rutile-phase TiO2, P21/c phase, (101) film, biaxial strain of -2% | r2SCAN+rVV10 (remark: not checked against measurements) | VBM O fraction: 0.98 | Ti contribution to the conduction band minimum: 0.96